DFT results

We ran GGA-PBEsol on InAlAsBi (Pmm2) (-3% biaxial strain in the (100) plane) and found that its lattice constant a is 4.449 Å, its lattice constant b is 4.280 Å, its lattice constant c is 6.036 Å, its density is 6.149 g/cm³, its mean distance to the nearest neighbour is 2.585 Å and its shortest distance from As to its first shell of neighbours is 2.522 Å.
We ran GGA-PBEsol on hexagonal TiOsP (P-62m) ((10-10) in-plane biaxial strain of -1%) (remark: doubtful: the average over energy may be far from the value at the Fermi level itself, and can even change the other way) and found that its density of states within about 0.2 eV of the Fermi level is 0.708 states/eV per atom.